DFT results

At the WC level, NbZrTiO6 in P3m1 shows an electronic density of states near the Fermi level (within about 0.2 eV) of 0.459 states/eV per atom, a spin polarization near the Fermi level of 96.81 % and a maximum spin magnetic moment on a single atom of 0.464 μ_B.

According to GGA-PBEsol, AuCoAs in P6̄2m has an electronic density of states near the Fermi level (within about 0.2 eV) of 0.988 states/eV per atom, a spin polarization near the Fermi level of -58.41 % and a maximum spin magnetic moment on a single atom of 0.889 μ_B.

According to DFT-LDA, SnPbGe2 in P-4m2 (remark: doubtful) has an electronic density of states near the Fermi level (within about 0.2 eV) of 0.065 states/eV per atom.

At the optB88-vdW level, VSnSe₂S₂ in P3m1 (-3% strain applied along the [11̄00] axis) shows an electronic density of states near the Fermi level (within about 0.2 eV) of 0.341 states/eV per atom, a spin polarization near the Fermi level of 72.40 % and a maximum spin magnetic moment on a single atom of 1.176 μ_B.